DFT results

- hexagonal Hf3Ru3GeSi2 [P-62m, #189]: PBEsol lowest optical phonon at the zone centre (negative if imaginary) 82.14 cm⁻¹
- orthorhombic Hf2CrMoN2 [Amm2, #38]: PET-OMat-S (machine-learned potential) lowest optical phonon at the zone centre (negative if imaginary) 88.72 cm⁻¹